First-principles data

Crystal & Space group & Theory & Result \\
\hline
As2FeMg2Ru & C2/m, No. 12 & r²SCAN & nearest neighbours (Fe–As) 2.51 Å; nearest neighbours (Ru–As) 2.54 Å; nearest neighbours (Mg–As) 2.67 Å \\
NaBeMnSe$_3$ & Cmcm & r²SCAN & nearest neighbours (Be–Se) 2.23 Å; nearest neighbours (Mn–Se) 2.54 Å; nearest neighbours (Na–Se) 2.98 Å \\
C$_{15}$H$_{23}$NO$_5$ & P1 & r2SCAN+rVV10 & nearest neighbours (H–N) 1.01 Å; nearest neighbours (C–H) 1.08 Å; nearest neighbours (C–O) 1.22 Å; nearest neighbours (C–C) 1.35 Å \\
TeO$_2$F$_2$ & P4/mmm & r2SCAN+rVV10 & nearest neighbours (Te–F) 1.84 Å; nearest neighbours (Te–O) 1.87 Å \\
YFeCoP$_2$ & I-4m2 & r²SCAN & nearest neighbours (Co–P) 2.22 Å; nearest neighbours (Fe–P) 2.22 Å; nearest neighbours (Y–P) 2.99 Å \\
ScRhPdSn & F-43m & r²SCAN & nearest neighbours (Rh–Sn) 2.80 Å; nearest neighbours (Sc–Pd) 2.80 Å \\
YAg$_2$Al$_2$ & P4/nmm & r²SCAN & nearest neighbours (Ag–Al) 2.48 Å; nearest neighbours (Y–Ag) 3.25 Å \\
CaCl$_2$F$_2$ & C2/m & r2SCAN+rVV10 & nearest neighbours (Cl–Cl) 2.01 Å; nearest neighbours (Ca–F) 2.29 Å \\
LaAuIn$_2$ & Cmcm & r²SCAN & nearest neighbours (Au–In) 2.89 Å; nearest neighbours (La–Au) 3.23 Å \\
NH4Fe(SO4)2 & R3 & r2SCAN+U+rVV10 & nearest neighbours (N–H) 1.02 Å; nearest neighbours (S–O) 1.44 Å; nearest neighbours (Fe–O) 2.00 Å \\
MgIn5 & C2/m & r²SCAN & nearest neighbours (Mg–In) 3.16 Å; nearest neighbours (In–In) 3.24 Å \\
Mg$_2$PtZn$_3$ & R-3m & r²SCAN & nearest neighbours (Zn–Zn) 2.54 Å; nearest neighbours (Pt–Zn) 2.59 Å; nearest neighbours (Mg–Pt) 2.97 Å \\
Y$_2$Ru$_2$Ir$_3$B$_4$ & Fmmm & r²SCAN & nearest neighbours (Ir–B) 2.12 Å; nearest neighbours (Ru–B) 2.21 Å; nearest neighbours (Y–Ir) 3.05 Å \\
Rb3AcSb2O6 & P-3m1 & r²SCAN & nearest neighbours (Sb–O) 1.94 Å; nearest neighbours (Ac–O) 2.48 Å; nearest neighbours (Rb–O) 3.05 Å \\
LaIrPtP$_2$ & P4/nmm & r²SCAN & nearest neighbours (Ir–P) 2.38 Å; nearest neighbours (Pt–P) 2.53 Å; nearest neighbours (La–P) 3.16 Å \\
V$_2$RuRh$_9$ & P4/mmm & r²SCAN & nearest neighbours (Rh–Rh) 2.66 Å; nearest neighbours (V–Rh) 2.66 Å; nearest neighbours (Ru–Rh) 2.67 Å \\